Q: What does r²SCAN+rVV10 give for monoclinic LaBiPdS5 (space group Pc)?
A: The cell volume per atom is 22 Å^3/atom.